First-principles data

monoclinic Br4 Na1 Nb1 O1 in C2
functional: r2SCAN+rVV10
volume: 25.8 Å³/atom

monoclinic C6H5N3O3 in P2_1/c
functional: r2SCAN+rVV10
electrons per atom (filled shells, C 2p): 2.6
band centre from the valence band top (filled shells, C 2p): -5.14 eV
electrons per atom (filled shells, H 1s): 0.6
band centre from the valence band top (filled shells, H 1s): -6.48 eV
electrons per atom (filled shells, O 2p): 4.5
band centre from the valence band top (filled shells, O 2p): -2.87 eV